Computed values

formula & symmetry & method & volume [Å³ per atom] \\
\hline
Ti$_2$Nb$_2$RuAl$_7$ & Imm2 & PET-OMat-S (machine-learned potential) & 15.8 \\